## rutile vanadium(IV) oxide (P42/mnm, No. 136)
PBEsol results
net magnetic moment: 0.33 μB per atom

## Heusler SnMnNi2, (110) slab, 4.3-Å-thick slab
PBE results
net magnetic moment: 1.14 μB per atom

## half-Heusler FeTiSb, (110) slab, 4.2-Å-thick slab
PBEsol results
net magnetic moment: 0.31 μB per atom

## Cu2NiCo (I-4m2, No. 119)
PBEsol results
net magnetic moment: 0.51 μB per atom

## NiFe2 (P-3m1, No. 164), (10-10) slab, 10.5-Å-thick slab
PBE results
net magnetic moment: 2.03 μB per atom

## Co3Fe (Pmmm, No. 47), (110) slab, 4.0-Å-thick slab
PBE results
net magnetic moment: 1.95 μB per atom

## CoCu2 (Fm-3m), (311) surface, 6.6 Å film
r2SCAN results
net magnetic moment: 0.64 μB per atom

## CrTiO4 (Pmn21, No. 31), (100) slab, 8.7-Å-thick slab
r2SCAN results
net magnetic moment: 0.33 μB per atom

## calcium manganate (Pnma, No. 62), (100) slab, 10.6-Å-thick slab
LDA results
remark: not the ground state
net magnetic moment: 0.60 μB per atom

## C14 Fe2Ti, (10-10) slab, 4.0-Å-thick slab
LDA results
remark: doubtful
net magnetic moment: 0.87 μB per atom

## β-manganese(II) pyrovanadate (C2/m, No. 12), (010) slab, 12.8-Å-thick slab
LDA results
net magnetic moment: 0.91 μB per atom

## Fe3Si (Fm-3m), (110) surface, 7.8 Å film
PBE results
net magnetic moment: 1.44 μB per atom